Simulation summary

## CoPt6Ni5 (space group P4/mmm), neutral Ni vacancy (VNi) (site 2 of 3), 48-atom host supercell, chemical potentials taken from the elemental phases
r2SCAN meta-GGA results
formation energy: 1.2 eV

## SnPtS3Te (space group Cm), substitutional As impurity at the Te site (AsTe) (site 1 of 2), site fraction 1/4
r2SCAN+D3(BJ) results
density of states within about 0.4 eV of the Fermi level: 0.180 states/eV per atom

## Sc2AsSb (space group P63/mmc), substitutional Bi impurity at the Sb site (BiSb), site fraction 1/8
HISS results
remark: doubtful
density of states within about 0.4 eV of the Fermi level: 0.106 states/eV per atom

## PtSe4, substitutional Pd impurity at the Pt site (PdPt) in a sheet, site fraction 1/4
r2SCAN meta-GGA results
work function: 5.2 eV

## BaSbSe2F (space group P21/c), nanosheet, 2 layers thick
HSE06+D3 results
cleavage energy: 0.2 J/m2

## Zn2Si3O8 (space group C2/m), substitutional Cd impurity at the Zn site (CdZn), site fraction 1/6
r2SCAN meta-GGA results
substitution energy: 1.6 eV

## L12 TiPd3 (space group Pm-3m)
WC results
remark: doubtful: the average over energy may be far from the value at the Fermi level itself, and can even change the other way
density of states within about 0.4 eV of the Fermi level: 0.929 states/eV per atom

## (110)-oriented La3Ga2Ge4 surface (space group C2/m), thickness t = 12.0 Å
DFT (PBEsol) results
surface energy: 0.9 J/m2

## Ga12Al4AsN13P2 (space group Pm), closely spaced impurity pair
r2SCAN meta-GGA results
shortest distance between the two As atoms: 3.290 Å

## Co2P (space group P-62m), substitutional Ni impurity at the Co site (NiCo) (4-fold site), site fraction 1/18
DFT (PBEsol) results
lattice constant a: 5.674 Å
lattice constant c: 3.344 Å
mean distance from the doped site to its 4 nearest neighbours: 2.215 Å
change in volume per atom: 0.155 %

## Ba3CaFe2O9 (space group P-3m1), neutral antisite Ca on the Ba sublattice (CaBa) (site 1 of 2), 30-atom host supercell, chemical potentials taken from the elemental phases
r2SCAN meta-GGA results
formation energy: 0.5 eV

## Ni3ZnC (space group Pm-3m), Cu substituting for Zn, 1 in 8
TM results
remark: doubtful: it includes the strain energy of another functional's geometry
substitution energy: 0.9 eV

## Sr2Ba3CdPb2Te8 (space group C2/m)
SevenNet-l3i5 (machine-learned potential) results
formation energy: -1.2 eV/atom

## Zr3PdZn2 (space group P4/mmm)
DFT (PBEsol) results
density of states within about 0.4 eV of the Fermi level: 0.769 states/eV per atom

## YGa4Al (space group Pmma), substitutional Ni impurity at the Al site (NiAl), site fraction 1/4
r2SCAN meta-GGA results
density of states within about 0.4 eV of the Fermi level: 0.372 states/eV per atom

## SnGe3Te4 (space group Pm), Al substituting for Ge (site 2 of 3), 1 in 12
PET-OMat-S (machine-learned potential) results
remark: doubtful: it includes the strain energy of another functional's geometry
substitution energy: -0.1 eV